Calculated properties

[r2SCAN] SnAuLa₄ in P2₁/m, No. 11: volume = 31 Å³ per atom